Q: What does PET-OMat-S (machine-learned potential) give for Pt3Ni4Cu (I4/mmm)?
A: The lowest optical phonon at the zone centre (negative if imaginary) is 86.48 cm⁻¹.

Task: estimate the EAM (force field) result for Cu4Al3 (C2/m).
Answer: lowest optical phonon at the zone centre (negative if imaginary) 108.8 cm⁻¹

Q: What does MACE-MPA-0 (machine-learned potential) give for Fe5Co2Pt (I-4m2)?
A: The lowest optical phonon at the zone centre (negative if imaginary) is 111.1 cm⁻¹.

Q: What does PET-OMat-S (machine-learned potential) give for Ti5TaPt6 (Cmmm)?
A: The lowest optical phonon at the zone centre (negative if imaginary) is 68.96 cm⁻¹.

Q: What does PET-OMat-S (machine-learned potential) give for CrCu3 (Pm-3m) (remark: not the ground state)?
A: The lowest optical phonon at the zone centre (negative if imaginary) is 149.1 cm⁻¹.

Task: estimate the GGA-PBEsol result for Nb6Mg3Ag (Amm2).
Answer: lowest optical phonon at the zone centre (negative if imaginary) 67.63 cm⁻¹

Task: estimate the HSE result for PdNiSi (P4/nmm).
Answer: lowest optical phonon at the zone centre (negative if imaginary) 127.1 cm⁻¹

Task: estimate the MACE-MPA-0 (machine-learned potential) result for Ti2Ag3Al3 (Pmmm).
Answer: lowest optical phonon at the zone centre (negative if imaginary) 63.22 cm⁻¹

Q: What does GGA-PBEsol give for Ba3La6CoNi2 (P-31m)?
A: The lowest optical phonon at the zone centre (negative if imaginary) is 11.22 cm⁻¹.

Q: What does LDA+U give for LiNiO6I (P312)?
A: The lowest optical phonon at the zone centre (negative if imaginary) is 177.0 cm⁻¹.

Q: What does MACE-MPA-0 (machine-learned potential) give for AlMo3 (Immm)?
A: The lowest optical phonon at the zone centre (negative if imaginary) is 138.7 cm⁻¹.

Q: What does r²SCAN give for Au3Ni5 (I-4m2) (remark: doubtful: the result may have an error that comes from the set-up or the analysis)?
A: The lowest optical phonon at the zone centre (negative if imaginary) is -168.6 cm⁻¹.

Q: What does GGA-PBEsol give for UCdO4 (R-3m) ((0001) plane strained biaxially by +1.5%)?
A: The lowest optical phonon at the zone centre (negative if imaginary) is 88.48 cm⁻¹, the mean electronic relative permittivity is 7.232, the long-wavelength refractive index (mean over directions) is 2.689 and the birefringence (extraordinary less ordinary index) is -0.244.

Task: estimate the rVV10 result for C6H8N2O2 (P2_1/c) (pressurized to 4.5 GPa).
Answer: lowest optical phonon at the zone centre (negative if imaginary) 70.42 cm⁻¹

Task: estimate the GGA-PBEsol result for KTP-type RbTiPO5 (pressurized to 2.5 GPa).
Answer: lowest optical phonon at the zone centre (negative if imaginary) 49.33 cm⁻¹, mean electronic relative permittivity 3.796 and long-wavelength refractive index (mean over directions) 1.948
Experimentally, RbTiPO5 (Pna21) at ambient pressure has a refractive index of 1.7652 (single crystal, at 1064.4 nm, least principal value, 298 K).

Task: estimate the GGA-PBEsol result for CaCoAgSi2 (I-4m2).
Answer: lowest optical phonon at the zone centre (negative if imaginary) 135.2 cm⁻¹